Calculated properties

We ran LAK with a full core hole on r²SCAN geometries on an O atom (of a hydroxyl; neighbours In at 2.23 Å (which has 5 O), In at 2.23 Å (5 O), In at 2.27 Å (6 O); H at 0.988 Å; 0.99 Å from the defect) at interstitial H (charge +1; as a hydroxyl; nearest metals In at 2.6 Å, In at 2.8 Å, In at 2.9 Å, In at 2.9 Å and In at 3.1 Å) in amorphous In-Zn oxide (In:Zn = 5:1) (1 eV broadening, energy scale calibrated to ZnO's measured peak) (remark: such values missed their lab check; a learned potential made the glass) and found that its E_onset (O K-edge, σ = 0.25 Mb) is 533.52 eV, its intensity-weighted mean energy of the O K-edge absorption (528–548 eV) is 539.33 eV, its position of the 1st of 3 absorption peaks at the O K edge is 535.6 eV, its energy position of oxygen K-edge XANES peak 2 of 3 is 537.6 eV and its hν at O K-edge XAS peak 3 of 3 is 545.6 eV.
When a random O atom in amorphous In-Zn oxide (In:Zn = 1:2) (defect-free) is calculated with r²SCAN with half a core hole (remark: such values missed their lab check; a learned potential made the glass), the onset energy E_onset of the O K absorption edge at 0.25 Mb (average of 56 site values, 1 eV broadening, calibrated against the measured ZnO peak) is 531.56 eV, the lower end of the range of oxygen K-edge onsets across 56 sites (defined at 0.25 Mb, 1 eV spectral broadening, energy axis calibrated with the measured ZnO peak) is 530.75 eV, the O K-edge onset (σ = 0.25 Mb, 1 eV broadening, calibrated to expt. ZnO peak, max. of 56 sites) is 532.62 eV, the 1σ scatter of the O K-edge XAS onset over 56 sites is 0.35 eV, the O K-edge absorption onset averaged over the 4 sites bonded to 2 In and 1 Zn (0.25 Mb threshold, 1 eV broadening, calibrated to the measured ZnO peak) is 531.14 eV and the O K-edge absorption onset averaged over the 17 sites bonded to 2 In and 2 Zn (0.25 Mb threshold, 1 eV broadening, calibrated to the measured ZnO peak) is 531.46 eV.
We ran r²SCAN with half a core hole on an O atom (of a hydroxyl; neighbours Ga at 2.08 Å (which has 5 O), Ga at 2.13 Å (5 O), In at 2.20 Å (6 O); H at 1.000 Å; 1.0 Å from the defect) at interstitial H (charge +1; as a hydroxyl; nearest metals In at 2.5 Å, In at 2.5 Å, In at 2.7 Å, Ga at 2.7 Å and Ga at 2.7 Å) in amorphous In-Ga oxide (In:Ga = 1:2) (1 eV broadening, energy scale calibrated to ZnO's measured peak) (remark: such values missed their lab check; a learned potential made the glass) and found that its E_onset (O K-edge, σ = 0.25 Mb) is 533.58 eV, its intensity-weighted mean energy of the O K-edge absorption (528–548 eV) is 540.55 eV, its position of the 1st of 2 absorption peaks at the O K edge is 535.3 eV and its energy position of oxygen K-edge XANES peak 2 of 2 is 541.6 eV.
We ran LAK with a full core hole on r²SCAN geometries on an O atom (of a hydroxyl; neighbours Ga at 1.88 Å (which has 4 O), Zn at 2.07 Å (5 O); H at 0.969 Å; 0.97 Å from the defect) at interstitial H (charge +1; as a hydroxyl; nearest metals Ga at 2.4 Å, Zn at 2.5 Å, Ga at 2.8 Å, Zn at 2.9 Å and Ga at 3.1 Å) in amorphous In-Ga-Zn oxide (In:Ga:Zn = 3:2:1) (1 eV broadening, energy scale calibrated to ZnO's measured peak) (remark: such values missed their lab check; a learned potential made the glass) and found that its E_onset (O K-edge, σ = 0.25 Mb) is 533.79 eV, its intensity-weighted mean energy of the O K-edge absorption (528–548 eV) is 539.17 eV and its photon energy at the only peak of the oxygen K-edge X-ray absorption spectrum is 535.9 eV.
When an O atom (of a hydroxyl; neighbours Zn at 2.02 Å (which has 4 O), Zn at 2.03 Å (4 O), Zn at 2.08 Å (4 O); H at 0.997 Å; 1.0 Å from the defect) at interstitial H (charge +1; as a hydroxyl; nearest metals Zn at 2.3 Å, Zn at 2.4 Å, Zn at 2.6 Å, In at 2.8 Å and Zn at 3.0 Å) in amorphous In-Ga-Zn oxide (In:Ga:Zn = 5:1:3) (1 eV broadening, energy scale calibrated to ZnO's measured peak) is calculated with r²SCAN with half a core hole (remark: such values missed their lab check; a learned potential made the glass), the E_onset (O K-edge, σ = 0.25 Mb) is 534.01 eV, the intensity-weighted mean energy of the O K-edge absorption (528–548 eV) is 540.12 eV, the position of the 1st of 3 absorption peaks at the O K edge is 535.9 eV, the energy position of oxygen K-edge XANES peak 2 of 3 is 538.7 eV and the hν at O K-edge XAS peak 3 of 3 is 540.4 eV.
We ran LAK with a full core hole on r²SCAN geometries on an O atom (neighbours Ga at 1.85 Å (which has 4 O), Zn at 2.02 Å (4 O), Zn at 2.03 Å (4 O), Zn at 2.20 Å (4 O); 2.89 Å from the defect) at an O vacancy (charge 0; the missing O was bonded to 2 Ga and 1 Zn; nearest metals Ga at 1.5 Å, Ga at 1.6 Å, Zn at 2.0 Å, Zn at 2.7 Å and Zn at 3.6 Å) in amorphous Ga-Zn-O with Ga:Zn = 1:2 (smeared by 1 eV, energy axis anchored to the peak position measured for ZnO) (remark: such values missed their lab check; a learned potential made the glass) and found that its E_onset (O K-edge, σ = 0.25 Mb) is 531.89 eV, its intensity-weighted mean energy of the O K-edge absorption (528–548 eV) is 538.65 eV, its position of the 1st of 3 absorption peaks at the O K edge is 534.0 eV, its energy position of oxygen K-edge XANES peak 2 of 3 is 537.2 eV and its hν at O K-edge XAS peak 3 of 3 is 543.5 eV.
We ran r²SCAN with half a core hole on an O atom (neighbours Ga at 1.83 Å (which has 4 O), Ga at 1.87 Å (5 O), Zn at 1.95 Å (4 O)) in amorphous Ga-Zn oxide (Ga:Zn = 2:1) (defect-free, quenched sample 1, 1 eV broadening, energy scale calibrated to ZnO's measured peak) (remark: such values missed their lab check; a learned potential made the glass) and found that its E_onset (O K-edge, σ = 0.25 Mb) is 532.80 eV, its intensity-weighted mean energy of the O K-edge absorption (528–548 eV) is 539.02 eV, its position of the 1st of 2 absorption peaks at the O K edge is 537.1 eV and its energy position of oxygen K-edge XANES peak 2 of 2 is 539.7 eV.
When an O atom (neighbours Ga at 1.81 Å (which has 4 O), Ga at 1.88 Å (5 O), Zn at 2.07 Å (5 O)) in amorphous In-Ga-Zn oxide (In:Ga:Zn = 1:4:1) (defect-free, quenched sample 5, 1 eV broadening, energy scale calibrated to ZnO's measured peak) is calculated with LAK with a full core hole on r²SCAN geometries (remark: such values missed their lab check; a learned potential made the glass), the E_onset (O K-edge, σ = 0.25 Mb) is 532.26 eV, the intensity-weighted mean energy of the O K-edge absorption (528–548 eV) is 538.89 eV, the position of the 1st of 4 absorption peaks at the O K edge is 534.0 eV, the energy position of oxygen K-edge XANES peak 2 of 4 is 537.6 eV, the hν at O K-edge XAS peak 3 of 4 is 541.2 eV and the energy of the 4th of 4 peaks in the oxygen K-edge X-ray absorption spectrum is 545.6 eV.
We ran r²SCAN with half a core hole on an O atom (neighbours Ga at 1.82 Å (which has 4 O), Zn at 1.95 Å (4 O), In at 2.11 Å (5 O)) in amorphous In-Ga-Zn oxide (In:Ga:Zn = 1:1:2) (defect-free, quenched sample 5, 1 eV broadening, energy scale calibrated to ZnO's measured peak) (remark: such values missed their lab check; a learned potential made the glass) and found that its E_onset (O K-edge, σ = 0.25 Mb) is 531.80 eV, its intensity-weighted mean energy of the O K-edge absorption (528–548 eV) is 538.92 eV, its position of the 1st of 2 absorption peaks at the O K edge is 537.0 eV and its energy position of oxygen K-edge XANES peak 2 of 2 is 544.9 eV.
We ran LAK with a full core hole on r²SCAN geometries on an O atom (neighbours Zn at 1.97 Å (which has 4 O), Zn at 1.97 Å (4 O), In at 2.17 Å (6 O), In at 2.30 Å (6 O)) in amorphous In-Zn-O with In:Zn = 2:1 (no defects, quench #2, broadening = 1 eV, energy calibrated to expt. ZnO peak) (remark: such values missed their lab check; a learned potential made the glass) and found that its E_onset (O K-edge, σ = 0.25 Mb) is 531.90 eV, its intensity-weighted mean energy of the O K-edge absorption (528–548 eV) is 538.40 eV, its position of the 1st of 3 absorption peaks at the O K edge is 533.9 eV, its energy position of oxygen K-edge XANES peak 2 of 3 is 537.6 eV and its hν at O K-edge XAS peak 3 of 3 is 545.1 eV.
When an O atom (neighbours Zn at 1.94 Å (which has 4 O), Ga at 1.95 Å (5 O), In at 2.15 Å (6 O), In at 2.24 Å (6 O)) in amorphous InGaZnO4 quenched at 270 K/ps (no defects, quench #3, broadening = 1 eV, energy calibrated to expt. ZnO peak) is calculated with r²SCAN with a full core hole (remark: such values missed their lab check; a learned potential made the glass), the E_onset (O K-edge, σ = 0.25 Mb) is 532.15 eV, the intensity-weighted mean energy of the O K-edge absorption (528–548 eV) is 538.45 eV, the position of the 1st of 4 absorption peaks at the O K edge is 534.9 eV, the energy position of oxygen K-edge XANES peak 2 of 4 is 536.5 eV, the hν at O K-edge XAS peak 3 of 4 is 539.8 eV and the energy of the 4th of 4 peaks in the oxygen K-edge X-ray absorption spectrum is 542.9 eV.
We ran r²SCAN with a full core hole on an O atom (neighbours Ga at 1.84 Å (which has 4 O), Ga at 1.85 Å (4 O), Zn at 1.93 Å (4 O); 3.76 Å from the defect) at an O vacancy (charge +2; the missing O was bonded to 2 Ga and 1 Zn; nearest metals Ga at 1.9 Å, Zn at 2.0 Å, Ga at 2.7 Å, Ga at 3.3 Å and Zn at 3.4 Å) in amorphous Ga-Zn-O with Ga:Zn = 1:1 (smeared by 1 eV, energy axis anchored to the peak position measured for ZnO) (remark: such values missed their lab check; a learned potential made the glass) and found that its E_onset (O K-edge, σ = 0.25 Mb) is 533.01 eV, its intensity-weighted mean energy of the O K-edge absorption (528–548 eV) is 538.66 eV, its position of the 1st of 3 absorption peaks at the O K edge is 536.8 eV, its energy position of oxygen K-edge XANES peak 2 of 3 is 543.0 eV and its hν at O K-edge XAS peak 3 of 3 is 545.2 eV.